Simulation summary

niobium tungsten selenide (NbWSe$_{4}$), sheet by DFT (PBEsol) -> work function 5.41 eV